{"formula": "YAl2N3", "sg": "P-3m1", "xc": "PET-MAD-S 1.6 (machine-learned potential)", "elastic stiffness constant C44 [GPa]": 137.9, "Poisson's ratio (Voigt–Reuss–Hill average)": 0.232, "polycrystalline P-wave velocity [km s⁻¹]": 8.854, "polycrystalline shear wave velocity [km s⁻¹]": 5.231, "elastic Debye temperature θD [K]": 792.4}
{"formula": "tetragonal Fe3Pt2", "sg": "No. 123", "xc": "SevenNet-l3i5 (machine-learned potential)", "elastic stiffness constant C44 [GPa]": 37.31, "Poisson's ratio (Voigt–Reuss–Hill average)": 0.285, "polycrystalline P-wave velocity [km s⁻¹]": 3.031, "polycrystalline shear wave velocity [km s⁻¹]": 1.661, "elastic Debye temperature θD [K]": 231.5}
{"formula": "rhombohedral KO3Sb", "sg": "No. 148", "xc": "CHGNet 0.3.0 (machine-learned potential)", "elastic stiffness constant C44 [GPa]": 23.24, "Poisson's ratio (Voigt–Reuss–Hill average)": 0.326, "polycrystalline P-wave velocity [km s⁻¹]": 4.961, "polycrystalline shear wave velocity [km s⁻¹]": 2.523, "elastic Debye temperature θD [K]": 333.5}
{"formula": "tetragonal CuGa8Lu2", "sg": "No. 123", "xc": "PET-OMat-S (machine-learned potential)", "elastic stiffness constant C44 [GPa]": 35.12, "Poisson's ratio (Voigt–Reuss–Hill average)": 0.300, "polycrystalline P-wave velocity [km s⁻¹]": 3.796, "polycrystalline shear wave velocity [km s⁻¹]": 2.030, "elastic Debye temperature θD [K]": 256.0}
{"formula": "trigonal CN2Nb6", "sg": "No. 164", "xc": "MACE-MPA-0 (machine-learned potential)", "elastic stiffness constant C44 [GPa]": 60.95, "Poisson's ratio (Voigt–Reuss–Hill average)": 0.355, "polycrystalline P-wave velocity [km s⁻¹]": 6.557, "polycrystalline shear wave velocity [km s⁻¹]": 3.106, "elastic Debye temperature θD [K]": 434.0}
{"formula": "NbSi4C5", "sg": "P3m1", "xc": "PET-MAD-S 1.6 (machine-learned potential)", "elastic stiffness constant C44 [GPa]": 84.90}
{"formula": "trigonal C2SiZr", "sg": "No. 156", "xc": "SevenNet-0 (machine-learned potential)", "remark": "doubtful: the cell is unstable against strain in DFT", "elastic stiffness constant C44 [GPa]": 36.30, "Poisson's ratio (Voigt–Reuss–Hill average)": 0.362, "polycrystalline P-wave velocity [km s⁻¹]": 7.906, "polycrystalline shear wave velocity [km s⁻¹]": 3.678, "elastic Debye temperature θD [K]": 519.9}
{"formula": "tetragonal Ca2Sb", "sg": "No. 139", "xc": "PET-MAD-S 1.6 (machine-learned potential)", "elastic stiffness constant C44 [GPa]": 27.23, "Poisson's ratio (Voigt–Reuss–Hill average)": 0.213, "polycrystalline P-wave velocity [km s⁻¹]": 4.681, "polycrystalline shear wave velocity [km s⁻¹]": 2.826, "elastic Debye temperature θD [K]": 295.1}